First-principles data

ordered Al₀.₂₅Ga₀.₇₅N [P3m1], -2.25% uniaxial strain along [11-20], other dimensions held | PET-OMAD-S (machine-learned potential) (remark: without LO-TO splitting) | highest-frequency Γ mode without LO–TO splitting 765 cm-1
lead zirconium sulfide (Pb₃Zr₂S₇) [I4/mmm] | r²SCAN (remark: doubtful: it includes the strain energy of another functional's geometry) | ΔE_f -1.05 eV atom⁻¹
CoMgV4O8 [F-43m], on the lattice of CoMgCr4O8 | HSE03 | net magnetization 0.79 μB/atom
anatase-type zirconium oxide [I4₁/amd] | r²SCAN | static dielectric constant ε_0 15.2; vs expt.: ZrO2 (phase not stated): static permittivity = 24